Simulation summary

| formula | space group | case | method | remark | result |
|---|---|---|---|---|---|
| HfCoYN3 | Pmmn | - | r2SCAN | the magnetic order is undecided | net magnetic moment 0.18 μB per atom |
| SnSe (tin monoselenide) | P-3m1 | - | vdW-DF3-opt2 | - | net magnetic moment 0.00 μB per atom |
| Ti2VSiP5 | C2/m | - | r2SCAN+rVV10 | - | volume 14.9 Å³ per atom |
| Cu3VO4 (copper(I) vanadate) | I-42m | (101) facet | r2SCAN+U+rVV10 | perhaps lowered by a distortion | surface energy 0.75 J/m² |
| NaCuSO4F | C2/c | - | HSE06 | - | calculated least direct gap 4.38 eV |
| B34O9S28 | R3 | - | HSE06 | - | calculated band gap 3.31 eV |
| MoS2 (molybdenum disulphide) | P42/nmc | - | rev-vdW-DF2 | - | net magnetic moment 0.00 μB per atom |
| GaSi3 | Cmce | - | r2SCAN | - | formation energy 0.03 eV per atom |
| Zr10O14N2Se3 | I-4m2 | - | r2SCAN+rVV10 | - | volume 13.1 Å³ per atom |
| PdGeSb2S6 | P-1 | - | r2SCAN+rVV10 | - | density 4.15 g/cm³; energy above competing phases 31 meV/atom; cohesive energy 3.60 eV/atom |
| Hg2Ti | P6/mmm | - | PBEsol+DMFT at 600 K with a fixed double counting | - | magnetic ions' share of the states at the poorer edge of the gap by DMFT, taken as 0 if there is no gap or a wide band sets it 0.00 % |
| MnLiF3 | R3c | (11-23) facet | r2SCAN+U | perhaps lowered by a distortion | surface energy 0.69 J/m² |
| Mo2Hf2N | P4/mmm | - | r2SCAN | - | density 12.39 g/cm³; cohesive energy 6.53 eV/atom; states at Fermi level 0.687 per eV per atom |
| Y3NiBS7 | P63 | - | r2SCAN | without LO-TO splitting | highest zone-center phonon frequency 628 cm⁻¹ |
| SiSe4 | Iba2 | - | r2SCAN+rVV10 | - | formation energy -0.22 eV per atom |
| TiMg2O3 | Immm | double counting: following, bands: pbesol, kelvin: 600 | PBEsol+DMFT at 600 K, paramagnetic | - | gap of the paramagnet by DMFT 0.0 eV; paramagnet's largest lasting local moment along one axis by DMFT 1.69 μB; largest instantaneous local moment along one axis by DMFT 1.96 μB |